Computed values

Formula, Symmetry, Case, Theory, Remark, Result
an extra Rh atom in amorphous SiOₓ with x = 1.75, -, "charge +2, Fermi level at mid-gap, mean over cells' lowest sites", PBEsol on r2SCAN geometries, not checked against measurements; the glass is a bond-switching model, E_sol (ref. bulk Rh) 6.15 eV; solution energy relative to a free rhodium atom -0.53 eV
titanium trialuminide (TiAl3), I4/mmm, "point defect Y_Al, most favorable crystallographically distinct site", PBEsol on r2SCAN geometries, not checked against measurements, solution energy of Y relative to bulk Y and bulk Al 1.29 eV
Ti2AlC, P63/mmc, "point defect N_i, most favorable position, N surrounded by 3 Al and 2 Ti atoms, supplied by NH3 decomposition with H2 evolution", PBEsol on rescaled r2SCAN geometries, not checked against measurements, solution energy without ZPE correction -0.19 eV; solution energy including r2SCAN zero-point energy -0.60 eV
niobium carbide (NbC), Fm-3m, point defect Cr_i, PBEsol on r2SCAN geometries, not checked against measurements; the ideal crystal is unstable in this method, "dissolution energy of Cr, referenced to bulk Cr 5.89 eV"
trinickel silicide (Ni3Si), Pm-3m, point defect Li_Ni, PBEsol on r2SCAN geometries, not checked against measurements, solution energy of Li relative to bulk Li and bulk Ni 0.40 eV
TiAlN2, I41/amd, "point defect Sb_Al, ordered phase of the alloy", r²SCAN, not checked against measurements, solution energy of Sb relative to bulk Sb and bulk Al 7.67 eV
dinickel silicide (Ni2Si), Pnma, "one Cl atom captured by the Ni monovacancy, Cl at V_Ni, lowest-energy of the inequivalent Ni sites, CN = 8 Ni, one Si shifted from its own sublattice to an Ni site, E_f of V_Ni included, μ_Cl from Cl2 gas, μ_Ni from pure Ni", PBEsol on rescaled r2SCAN geometries, not checked against measurements, solution energy without ZPE correction 4.67 eV; solution energy including r2SCAN zero-point energy 4.69 eV
titanium silicon carbide (Ti3SiC2), P63/mmc, point defect Ta_i, optB86b-vdW on r2SCAN geometries, not checked against measurements; it pushes an atom of Ti off its site, "dissolution energy of Ta, referenced to bulk Ta 2.58 eV"